Simulation summary

amorphous In-Ga-Zn oxide (In:Ga:Zn = 1:3:2), Zn atom (neighbours O at 1.90, 1.94, 2.00 and 2.03 Å; nearest metal Ga at 2.87 Å; 4.66 Å from the defect) at an O vacancy (charge +1; the missing O was bonded to 3 Ga; nearest metals Ga at 1.7 Å, Ga at 1.8 Å, Ga at 1.9 Å, Zn at 3.5 Å and Zn at 3.5 Å)
functional: LAK on r2SCAN geometries
remark: a learned potential made the glass; this form is never the stable one in HSE06
spin-up minus spin-down s-electron count in the atomic PAW sphere: 0.004 electrons
α minus β p-electron population in the atom's PAW sphere: 0.003 electrons
l = 2 spin population in the atom's PAW augmentation sphere: 0.002 electrons